First-principles data

An O atom (bonded to 1 In and 2 Ga at 1.86 to 2.17 Å) in low-density a-InGaZnO4 (ρ = 5.24 g/cm³) (pristine structure from quench run 6) was studied in LAK on r2SCAN geometries (remark: such values missed their lab check; a learned potential made the glass), where its quadrupole coupling C_Q of ¹⁷O equals 4.40 MHz.